Q: What does rev-vdW-DF2 give for a supported Mg2 cluster on low-cristobalite SiO2(101) covered with OSiMe3 at 2.4 groups/nm² and OH at 2.4 groups/nm² (lowest-energy geometry found, no chemical reaction with the support) (remark: the same calculation in r2SCAN+rVV10 missed its lab check; an atom lies within the surface)?
A: The formation energy per atom with respect to bulk metal is 1.19 eV and the average energy per atom needed to remove all atoms of the cluster from the surface to vacuum as free atoms is 0.18 eV.

Q: What does r2SCAN+rVV10 give for Al_6 cluster on TiN(111) with F at 100% of the next-layer N sites (lowest-energy geometry found, no chemical reaction with the support) (remark: this method missed its lab check; rests on an intact structure that is metastable against reacting with the surface; an idealized termination)?
A: The formation energy per atom with respect to bulk metal is 1.58 eV, the average energy per atom needed to remove all atoms of the cluster from the surface to vacuum as free atoms is 2.15 eV, the energy required to break up into separate 4- and 2-atom clusters on the surface is 3.57 eV and the energy required to break up into separate 3- and 3-atom clusters on the surface is 3.52 eV.

Q: What does PBEsol give for an adsorbed niobium cluster of 5 atoms on clean GaN(10-10) (lowest-energy geometry found, no chemical reaction with the support) (remark: the same calculation in r2SCAN+rVV10 missed its lab check; a larger cell may hold a lower, longer shape)?
A: The formation energy per atom with respect to bulk metal is 1.62 eV.

Task: estimate the PBEsol result for supported Mg_3 cluster on bare β-phase Si3N4(0001) (lowest-energy geometry found, no chemical reaction with the support) (remark: the same calculation in r2SCAN+rVV10 missed its lab check; the surface is metastable, as it has a lower form).
Answer: formation energy per atom with respect to bulk metal -1.44 eV and average energy per atom needed to remove all atoms of the cluster from the surface to vacuum as free atoms 3.15 eV

Q: What does rev-vdW-DF2 give for a supported Re_4 cluster on a single layer of MoTe2 (lowest-energy geometry found, no chemical reaction with the support) (remark: the same calculation in r2SCAN+rVV10 missed its lab check; rests on an intact structure that is metastable against reacting with the surface)?
A: The formation energy per atom with respect to bulk metal is 3.71 eV, the average energy per atom needed to remove all atoms of the cluster from the surface to vacuum as free atoms is 4.37 eV and the energy required to break up into separate 2- and 2-atom clusters on the surface is 4.79 eV.

Task: estimate the r2SCAN+rVV10 result for a 3-atom Re cluster on the bare, p(2×2)-reconstructed Ge(100) surface with buckled dimers (best structure found, including reacted configurations) (remark: this method missed its lab check; may include a change of the surface itself; an atom lies within the surface; the lowest form lies wholly beneath the top layer; it reacts with the surface, and a lower structure may well be missing).
Answer: formation energy per atom with respect to bulk metal 1.29 eV and average energy per atom needed to remove all atoms of the cluster from the surface to vacuum as free atoms 6.67 eV

Task: estimate the r2SCAN+rVV10 result for a 2-atom Pd cluster on Si(111), with one CH3 on each top Si atom (lowest form found, unreacted with the surface) (remark: this method missed its lab check; an atom lies within the surface; the lowest form lies wholly beneath the top layer; a much lower form may have been missed; rests on an intact structure that is metastable against reacting with the surface; a lower structure may have been missed; this method wrongly makes the bulk metal magnetic; the heaped form may be barely stable, or a saddle; the flat form isn't level).
Answer: formation energy per atom with respect to bulk metal 0.83 eV

Task: estimate the RPBE result for Pd_3 cluster on the bare TiSi2(001) surface of the C54 phase (best structure found, including reacted configurations) (remark: the same calculation in r2SCAN+rVV10 missed its lab check; may include a change of the surface itself; it reacts with the surface, and a lower structure may well be missing; this method wrongly makes the bulk metal magnetic; the thin slab distorts; the surface is metastable, as it has a lower form).
Answer: formation energy per atom with respect to bulk metal -0.83 eV